First-principles data

PET-OMat-S (machine-learned potential) predicts that Al<sub>4</sub>As<sub>3</sub>In<sub>2</sub>P<sub>3</sub> [No. 8] has a longitudinal wave speed c<sub>L</sub> in a polycrystal of 5.521 km/s, a S-wave velocity of the polycrystalline material of 3.115 km/s and a Debye temperature Θ<sub>D</sub> from the average sound velocity of 358.0 K. DFT-LDA gives neutral V<sub>Rh</sub> in B2 MgRh (32-atom supercell, Mg-rich conditions) (remark: doubtful: it includes the strain energy of another functional's geometry) a formation energy of 0.38 eV. DFT (PBE) predicts that C<sub>2</sub>GePb<sub>3</sub> [No. 156] has an electronic density of states near the Fermi level (within about 0.4 eV) of 0.264 states/eV per atom. MACE-MPA-0 (machine-learned potential) predicts that a (11-20)-oriented BiLu<sub>2</sub>P surface [No. 166] (d<sub>slab</sub> = 8.0 Å) has a surface energy σ of 0.99 J/m2. PBE0@PBE gives In<sub>4</sub>S<sub>2</sub>SeTe [No. 156] a calculated largest energy gap near the Fermi level of 1.441 eV and a calculated highest occupied to lowest unoccupied eigenvalue gap of 1.441 eV. DFT (PBE) gives the (001) surface of FeSi-type RuSi [P213] (7.1 Å film) a surface energy σ of 2.14 J/m2. PET-OMat-S (machine-learned potential) gives a (110)-oriented L10 CuNi surface (d<sub>slab</sub> = 12.2 Å) a surface energy σ of 2.04 J/m2. HSE06 hybrid DFT predicts that a slab cut parallel to the (110) plane of N<sub>2</sub>ScY (≈10-Å-thick layer, film plane {100} in the underlying cubic frame, outermost Y exchanged for Ga) has a valence band maximum below the vacuum level of 5.25 eV. PBE+D3(BJ) gives NbO<sub>4</sub>W [No. 187] a unit-cell edge length a of 2.891 angstrom and a lattice constant c of 9.858 angstrom. HSE06 hybrid DFT predicts that the (110) surface of CdHgTe2 [Pmc21] (8.0 Å film) has a valence band maximum below the vacuum level of 5.57 eV. DFT-LDA gives Pd<sub>4</sub>Se [No. 114] a calculated E<sub>gap</sub> of 0.00 eV. In experiments on Pd4Se (P-421c), the band gap is 0 eV (a metal, no gap). r2SCAN+D4 gives neutral Au<sub>In</sub> in Au<sub>4</sub>In<sub>2</sub>Rb [No. 140] (supercell of 28 atoms) an electronic density of states near the Fermi level (within about 0.4 eV) of 0.288 states/eV per atom. DFT (PBEsol) gives C<sub>5</sub>Nb<sub>2</sub>Si<sub>3</sub> [No. 160] a unit-cell edge length a of 3.173 angstrom and a lattice constant c of 40.63 angstrom. PBE+D3(BJ) gives In9Ga3Se9TeS2 [P31m] a cell volume per atom of 28.1 A^3/atom. DFT (PBEsol) gives neutral V<sub>Nb</sub> in YNbO<sub>4</sub> (yttrium niobate) [No. 4] (supercell of 24 atoms) a net magnetic moment of the simulation cell (spin only) of 1 μ_B and a maximum spin magnetic moment on a single atom of 0.405 μ_B. DFT-LDA predicts that Al<sub>6</sub>CuIrMo [No. 107] has a calculated E<sub>gap</sub> of 0.00 eV.